DFT results

crystal & space group & system & theory & work function [eV] & lab value \\
\hline
dhcp Pd(10-10) surface & - & 9.5 Å thick & GGA-PBE & 5.18 & Pd (Fm-3m): work function = 4.99 eV (value at 0 K, vacuum thermionic emission) \\
ordered Ta0.5Nb0.5C(11-20) surface & P-6m2, #187 & 9.1 Å thick & GGA-PBEsol & 3.98 & - \\